DFT results

We ran SevenNet-0+D3(BJ) (machine-learned potential) on ScSiGeTaO8 in I-4m2 and found that its elastic modulus C44 is 76.57 GPa, its ω_max(Γ) of the simulation cell is 977.4 cm-1, its ScSi2TaO8–ScGe2TaO8 mixing energy (I-4m2 endmembers as reference) is 4.046 meV per atom, its VRH Poisson's ratio is 0.322, its polycrystalline longitudinal sound velocity is 7.592 km s⁻¹ and its aggregate shear-wave velocity V_S is 3.894 km s⁻¹. We ran SevenNet-0 (machine-learned potential) on SrTiNiAs2 in I-4m2 and found that its elastic modulus C44 is 15.82 GPa, its VRH Poisson's ratio is 0.376, its polycrystalline longitudinal sound velocity is 3.696 km s⁻¹, its aggregate shear-wave velocity V_S is 1.645 km s⁻¹ and its Debye temperature from elastic constants is 202.4 K.